DFT results

Within r2SCAN+SOC, orthorhombic ScCoIr$_2$B$_2$ (Cccm, #66) (+2% biaxial strain in the (010) plane) is found to have an atomic volume of 12.3 Å3/atom.
Within rigid-ion Morse (force field), hexagonal SrSi$_4$O$_9$ (P-6c2, #188) is found to have a stiffness matrix element C44 of 4.63 GPa, a frequency of the highest optical mode at Γ in the computed cell of 1052 cm^-1, a Voigt-Reuss-Hill Poisson ratio ν$_{VRH}$ of 0.396, an aggregate compressional wave velocity V$_P$ of 6.961 km s⁻¹, a v$_t$ (polycrystal) of 2.888 km s⁻¹ and a Debye temperature from elastic constants of 417.5 K.